Q: What does DFT-r2SCAN give for Ta4NbRu3 (space group P4/mmm)?
A: The interband contribution to ε_2 at 3 eV is 25 and the interband contribution to ε_2 at 5 eV is 15.